Calculated properties

## SOCl2·H2O in P21, No. 4
r2SCAN meta-GGA results
net magnetization: 0.0 μB/atom

## Cl5Fe3HO in Cm, No. 8
r2SCAN+rVV10 results
net magnetization: 0.0 μB/atom

## B12Ca3Si2 in Cmmm, No. 65
r2SCAN meta-GGA results
net magnetization: 0.0 μB/atom

## Li2CdCl4 in P21/m
r2SCAN+rVV10 results
net magnetization: 0.0 μB/atom